Simulation summary

HSE predicts that the H–vacancy complex (H$_{\mathrm{i}}$–V$_{\mathrm{La}}$) in rhombohedral LaAlO$_3$ (R$\bar{3}$c) (most stable configuration of each charge state) (remark: rough, as the host's stress is far from linear; it may have changed its form; not checked against measurements) has a strain-induced shift in formation energy for the lowest-energy defect orientation, uniaxial stress along [100], +1% strain, q = -2, E$_F$ = E$_{VBM}$ of -73 meV.